Crystal & Symmetry & Method & Result \\
\hline
orthorhombic Al$_{4}$GeS$_{7}$ & Pmn2$_{1}$, orthorhombic & DFT (r2SCAN) & V$_{zz}$ at the Ge nucleus -6.47 ×10²¹ V/m²; EFG asymmetry parameter η at the Ge site 0.30; abs(C$_{Q}$) for Ge 30.7 MHz; frequency of the uppermost Ge NQR line 5.08 MHz \\
monoclinic Hg$_{3}$VS$_{2}$F$_{6}$ & C2/m, monoclinic & r²SCAN+U+rVV10 & electron occupation of the 2p subshell per fluorine atom 5.6; normalized first moment of the occupied F 2p projected density of states about the VBM -4.12 eV \\
hexagonal ThGaAl & P-6m2, hexagonal & DFT (r2SCAN) & mean net atomic charge of Th from Bader analysis 1.49 e; mean net atomic charge of Ga from Bader analysis -2.12 e; mean net atomic charge of Al from Bader analysis 0.63 e \\
LaIr2Si & Cmcm & DFT (r2SCAN) & imaginary part of the dielectric constant due to interband transitions at 0.5 eV 24; imaginary part of the dielectric constant due to interband transitions at 0.75 eV 23; imaginary part of the dielectric constant due to interband transitions at 1 eV 24; imaginary part of the dielectric constant due to interband transitions at 1.25 eV 29; imaginary part of the dielectric constant due to interband transitions at 1.5 eV 31; imaginary part of the dielectric constant due to interband transitions at 2 eV 20 \\